First-principles data

| Compound | Symmetry | Functional | Calculated band gap [eV] |
|---|---|---|---|
| CdHf₂C | R3̄m, No. 166 | r2SCAN+rVV10 | 0.00 |